Computed values

Task: estimate the PBE result for a sheet of HfSnS4.
Answer: electron affinity 6.61 eV

Task: estimate the LDA result for a two-dimensional crystal of HfZrP2Cl2 in Pm (1L nanosheet) (remark: doubtful).
Answer: electron affinity 4.79 eV